DFT results

HfTi2Pt4P4 [I-42m] / PBEsol / formation energy: -0.78 eV/atom
monoclinic ordered Mg0.75Zn0.25O [C2/m], at 4.5 GPa / HSE06+BSE / refractive index at 589 nm with excitons: 1.910
trigonal InBNP [P3m1], at 10 GPa / HSE06 / lattice constant a: 3.271 Å / lattice constant c: 5.580 Å / density: 5.481 g/cm³ / mean distance to the nearest neighbour: 1.787 Å / shortest distance from B to its first shell of neighbours: 1.520 Å / longest distance from B to its first shell of neighbours: 1.520 Å
MgVPd2 [P4/mmm] / mBEEF / calculated band gap: 0.00 eV
tetragonal AgHg2GaTe4 [I-42m] / MACE-MPA-0 (machine-learned potential) (remark: without LO-TO splitting) / highest zone-center phonon: 165 cm-1
tetragonal ordered Ga0.25Al0.75Sb [I-42m] / PBEsol (remark: without LO-TO splitting) / highest zone-center phonon: 327 cm-1
rhombohedral Mg3Zn4O7 [R3m], +1% equibiaxial strain in (0001) / PBEsol / energy relative to the unstrained cell: 1.836 meV/atom / mean in-plane stress, positive in tension: 2.473 GPa
trigonal HfSSe [P3m1], -1.6% equibiaxial strain in (0001) / r2SCAN+D3(BJ) / energy relative to the unstrained cell: 6.390 meV/atom / mean in-plane stress, positive in tension: -2.764 GPa
hexagonal ordered Mg2PtIn0.5Al0.5 [P-6m2] / r2SCAN / lattice constant a: 4.514 Å / lattice constant c: 8.476 Å / density: 6.985 g/cm³ / mean distance to the nearest neighbour: 2.698 Å
MgCuPd2 [P4/mmm] / r2SCAN (remark: without LO-TO splitting) / highest zone-center phonon: 288 cm-1
orthorhombic Mg2ZnO3 [Pmmm] / r2SCAN / calculated smallest direct gap: 3.398 eV
orthorhombic TaNbCN [Pmn2_1] / PBEsol / density of states within about 0.2 eV of the Fermi level: 0.355 states/eV per atom / shear modulus (Hill average): 173.2 GPa / Young's modulus (Hill average): 443.7 GPa / Poisson's ratio (Hill average): 0.281 / longitudinal speed of sound in a polycrystal: 6.980 km/s / transverse speed of sound in a polycrystal: 3.854 km/s